Calculated properties

| Formula | Space group | Functional | Result |
|---|---|---|---|
| tetragonal CrRhO4 | I4_1md | r2SCAN+U | computed band gap E_g of the nonmetallic spin channel 1.96 eV |
| In6WO12 | R-3 | r2SCAN | zz component of the In electric-field-gradient tensor in its principal axis system -14.3 ×10²¹ V/m²; In quadrupolar asymmetry parameter η_Q 0.61; absolute value of eQV_zz/h at the indium nucleus 268 MHz; highest nuclear quadrupole resonance frequency of indium 43.2 MHz; zz component of the W electric-field-gradient tensor in its principal axis system 8.71 ×10²¹ V/m²; W quadrupolar asymmetry parameter η_Q 0.00 |